orthorhombic ordered Si$_{0.5}$Ge$_{0.5}$O$_2$ [C222$_1$] was studied in PBEsol, where its Voigt–Reuss–Hill shear modulus equals 30.14 GPa, its VRH Young's modulus equals 57.33 GPa and its excess enthalpy over a mechanical mixture of P41212 SiO$_2$ and P41212 GeO$_2$ equals 13.33 meV per atom.

monoclinic lithium aluminum gallium oxide Li$_3$Al$_2$GaO$_6$ [C2/m] was studied in MACE-MPA-0 (machine-learned potential), where its Voigt–Reuss–Hill shear modulus equals 95.94 GPa, its VRH Young's modulus equals 237.4 GPa, its maximum zone-centre vibrational frequency of the computational cell equals 643.6 cm^-1, its excess enthalpy over a mechanical mixture of R-3m LiAlO$_2$ and R-3m LiGaO$_2$ equals 3.079 meV per atom, its ν$_H$ equals 0.237 and its longitudinal wave speed c$_L$ in a polycrystal equals 8.473 km s⁻¹.

cubic ordered GaSb$_{0.25}$As$_{0.75}$ [P-43m] was studied in PET-OMat-S (machine-learned potential), where its Voigt–Reuss–Hill shear modulus equals 35.21 GPa, its VRH Young's modulus equals 86.77 GPa, its excess enthalpy over a mechanical mixture of F-43m GaAs and F-43m GaSb equals 22.62 meV per atom, its ν$_H$ equals 0.232, its empirically predicted hardness H$_V$ equals 5.317 GPa and its longitudinal wave speed c$_L$ in a polycrystal equals 4.439 km s⁻¹.

Within PET-MAD-S 1.6 (machine-learned potential), monoclinic ordered Zr$_{0.2}$Ti$_{0.8}$N [C2/m] is found to have a Voigt–Reuss–Hill shear modulus of 146.9 GPa, a VRH Young's modulus of 365.9 GPa, a ν$_H$ of 0.246, a longitudinal wave speed c$_L$ in a polycrystal of 8.670 km s⁻¹, a transverse wave speed c$_T$ in a polycrystalline solid of 5.034 km s⁻¹ and an elastic-constant Debye temperature T$_D$ of 769.2 K.

orthorhombic Ga$_3$Al$_3$P$_4$Sb$_2$ [Pmm2] was studied in PBEsol, where its Voigt–Reuss–Hill shear modulus equals 41.24 GPa, its VRH Young's modulus equals 104.0 GPa, its ν$_H$ equals 0.261 and its empirically predicted hardness H$_V$ equals 6.227 GPa.

Within PET-OMat-S (machine-learned potential), MgIn2Sn [Cmmm] is found to have a Voigt–Reuss–Hill shear modulus of 8.42 GPa, a VRH Young's modulus of 23.62 GPa and a maximum zone-centre vibrational frequency of the computational cell of 162.4 cm^-1.

trigonal ordered W$_{0.5}$Mo$_{0.5}$SeS [P3m1] was studied in r2SCAN+D3(BJ), where its Voigt–Reuss–Hill shear modulus equals 40.82 GPa, its VRH Young's modulus equals 98.96 GPa, its excess enthalpy over a mechanical mixture of P-6m2 WMoSe$_4$ and P-6m2 WMoS$_4$ equals 6.353 meV per atom and its ν$_H$ equals 0.212.

Within PET-OMAD-S (machine-learned potential), monoclinic indium gallium scandium nitride In$_3$GaSc$_2$N$_6$ [Cm] is found to have a Voigt–Reuss–Hill shear modulus of 51.49 GPa, a VRH Young's modulus of 137.8 GPa and a maximum zone-centre vibrational frequency of the computational cell of 626.9 cm^-1.

trigonal ordered In$_{0.25}$Ga$_{0.75}$Te$_{0.5}$Se$_{0.5}$ [P3m1] was studied in PBE+D3(BJ), where its Voigt–Reuss–Hill shear modulus equals 17.25 GPa, its VRH Young's modulus equals 42.90 GPa, its elastic stiffness coefficient c$_{11}$ equals 72.85 GPa and its elastic stiffness coefficient c$_{12}$ equals 20.59 GPa.

trigonal Mn-Fe-Ni compound MnFe$_2$Ni$_9$ [P-3m1] was studied in MEAM (force field), where its Voigt–Reuss–Hill shear modulus equals 82.38 GPa, its VRH Young's modulus equals 214.7 GPa, its elastic stiffness coefficient c$_{11}$ equals 303.9 GPa, its elastic stiffness coefficient c$_{12}$ equals 126.0 GPa, its elastic stiffness coefficient c$_{13}$ equals 113.1 GPa and its elastic stiffness coefficient c$_{33}$ equals 321.4 GPa.

Within PBE+D3(BJ), monoclinic ordered MgBr$_{1.5}$Cl$_{0.5}$ [Cm] is found to have a Voigt–Reuss–Hill shear modulus of 11.56 GPa, a VRH Young's modulus of 29.18 GPa, a maximum zone-centre vibrational frequency of the computational cell of 316.4 cm^-1, an excess enthalpy over a mechanical mixture of P-3m1 MgBr$_2$ and P-3m1 MgCl$_2$ of 5.784 meV per atom and a ν$_H$ of 0.262.

rhombohedral Co-Cu compound CoCu [R-3m] was studied in PET-OMat-S (machine-learned potential), where its Voigt–Reuss–Hill shear modulus equals 70.24 GPa, its VRH Young's modulus equals 185.1 GPa, its elastic stiffness coefficient c$_{11}$ equals 305.2 GPa, its elastic stiffness coefficient c$_{12}$ equals 137.3 GPa, its elastic stiffness coefficient c$_{13}$ equals 87.25 GPa and its elastic stiffness coefficient c$_{33}$ equals 292.2 GPa.